DFT (PBEsol) run on cubic copper (Cu) in Fm-3m, solute Ga on the (100) surface, Ga embedded in the topmost layer at the base of the step, replacing one Cu, Ga–Ga spacing 7.6 Å along the step, steps running along [011] between 11.4 Å terraces on non-reconstructed vicinal (9 -1 1) finished: height above the unrelaxed step edge = -1.54 Å, offset from the unrelaxed step edge towards the lower terrace = 1.43 Å, shortest Ga-Cu distance = 2.45 Å